N vacancy near the interface of SiO2 deposited on the polar faces of GaN, interface 1: Ga-polar GaN(0001) against SiO2, site 3.9 Å into GaN with 4 Ga neighbours; HSE06 (remark: one site in one model; this method missed its lab check); isotropic 69Ga hyperfine parameter at the most spin-polarized atom in charge state 0 1135.4 MHz
the gas-phase dissociative ionization e⁻ + GaBr3(py) → GaBr3 + pyridine⁺ + 2 e⁻, py: pyridine; PBE0-D3(BJ)//ωB97X-D3(BJ) (remark: not checked against measurements); thermodynamic threshold (T = 0 K) 10.35 eV
Al1 Ir1 (Pm-3m), tungsten at the iridium position; r2SCAN + defect scattering theory (remark: not checked against measurements; may not be converged with the cell's size; spin-orbit coupling would change it); dρ_0/dc (c → 0) 12.7 μΩ cm per at.%
titanium vacancy in free-standing single-layer TiS3; rev-vdW-DF2; stable defect charge q (EF = midgap) 0.00 e
bare Cu(111), reaction Ru(dmbd)(CO)3 → Ru(CO)3* + dmbd* (Ru(dmbd)(CO)3 = tricarbonyl(2,3-dimethylbutadiene)ruthenium) at a full inhibitor layer of butylphosphonic acid (bound by BuPO3H2 → PC4H10O3* + ½ H2; 5.4 per nm²), 1.48 nm² cell, gas at 10 Pa; transition-state theory on optB88-vdW//r2SCAN+rVV10 (remark: not checked against measurements; a surface atom is drawn up, over an unknown barrier; from a constrained structure, not a true saddle; its electronic state is in doubt; the final products' energy is unknown; the top may be a constrained point on the way into the layer; with estimated vibrations); common logarithm of the net per-site reaction rate in s⁻¹ at 150 °C, competition from other reactions ignored -39.4; common logarithm of the net per-site reaction rate in s⁻¹ at 250 °C, competition from other reactions ignored -32.6; common logarithm of the net per-site reaction rate in s⁻¹ at 350 °C, competition from other reactions ignored -27.9
180° polarization domain wall on (11-20) in wurtzite-structure Al0.833Lu0.167N, armchair polarity-inversion boundary, single sample of random alloy occupancy over 240 sites; r2SCAN+rVV10; a_single-domain 3.207 Å; single-domain lattice constant c 5.049 Å
the gas-phase oxidative addition Rh(EtCp)(CO) + Si2H6 → Rh(EtCp)(SiH3)2(CO); r2SCAN-D4//ωB97X-D3(BJ) (remark: the same calculation in ωB97M-V missed its lab check on transition metals' reaction enthalpies); ΔrH(298 K) -271.2 kJ mol⁻¹
clean m-HfO2(-111), Mo atom (bonded to 6 C) of intact adsorbed Mo(CO)6, adsorbate coverage of 0.76 per nm²; PBEsol ΔSCF on r2SCAN+rVV10 geometries (remark: not checked against measurements; less sure for a transition metal in a compound); core-level Mo 3d5/2 binding-energy shift (relative to Mo bonded to 6 C in gaseous hexacarbonylmolybdenum) -1.74 eV
anatase TiO2 supercell of 8 formula units with 1 O replaced by N and 1 H added interstitially, most stable of the configurations tested, unstressed, monoclinic Cm; r2SCAN+rVV10 (remark: not checked against measurements); average Ti–ligand bond length 1.952 Å; minimum Ti bond distance d_min 1.878 Å; ECoN(Ti) 5.9; largest Ti displacement magnitude u_max from ideal positions 0.05 Å; largest O displacement magnitude u_max from ideal positions 0.22 Å; largest N displacement magnitude u_max from ideal positions 0.41 Å
methylated a-SiO2 representing SiOCH, with surface densities of 2.8 nm⁻² for Si-CH3 and 1.4 nm⁻² for OH, reaction O-H* + Ru(EtCp)(dmpd) → O-Ru(EtCp)* + Hdmpd (Ru(EtCp)(dmpd) = (2,4-dimethylpentadienyl)(ethylcyclopentadienyl)ruthenium) at a full inhibitor layer of butylphosphonic acid (bound by BuPO3H2 + OH* → PC4H10O3* + H2O; 0.7 per nm²), 1.45 nm² supercell; rev-vdW-DF2//r2SCAN+rVV10 (remark: not checked against measurements; one patch of a glass that a learned potential made; the slab may have a lower form); energy change of reaction from isolated reactants to adsorbed products 0.48 eV; reaction energy from the separated reactants to the separated products 1.72 eV
Al2O3 on In0.5Ga0.5As(110), In atom (bonded to 4 As at 2.61 to 2.62 Å; 7.1 Å into the In0.5Ga0.5As from the interface) in a stack; HSE06 (remark: one small model of the interface; the alloy is an ordered stand-in); In IAO charge (ground state) 0.24 e
amorphous In-Zn-O with In:Zn = 2:1, In atom (with a share of the trapped electrons; neighbours O at 2.21, 2.21, 2.26, 2.30 and 2.37 Å; nearest metal In at 3.22 Å; 1.79 Å from the defect) at an O vacancy (charge 0; the missing O was bonded to 3 In; nearest metals In at 1.7 Å, In at 1.8 Å, In at 2.8 Å, In at 3.3 Å and In at 3.7 Å); r2SCAN (remark: such values missed their lab check, which had only other elements; a learned potential made the glass); nuclear quadrupole interaction constant C_Q(¹¹⁵In) 132 MHz; electric-field-gradient (EFG) asymmetry η 0.70